DFT results

[DFT (r2SCAN)] AlCo5Ti4 [No. 123]: ε2^inter(3 eV) = 26, ε2^inter(5 eV) = 10
[DFT (r2SCAN)] Ir8Pd [No. 139]: ε2^inter(0.5 eV) = 251, ε2^inter(0.75 eV) = 111, ε2^inter(1 eV) = 66, ε2^inter(1.25 eV) = 52, ε2^inter(1.5 eV) = 46, ε2^inter(2 eV) = 35